gas-phase ion-pair formation e⁻ + phenol → Ph⁺ + OH⁻ + e⁻ by PBE0-D3(BJ)//ωB97X-D3(BJ) (remark: not checked against measurements) => thermochemical reaction threshold ΔE(0 K) 11.35 eV